## beta-Ga2O3, Re_Ga, charge +4, on the Ga site with 4 O at 1.84 to 1.87 Å, atom: Ga with 6 O at 1.90 to 2.33 Å, 3.7 Å from the defect
r2SCAN results
ground-state partial charge on gallium from Bader analysis: 1.99 e
defect-induced change in the Bader charge on gallium: -0.01 e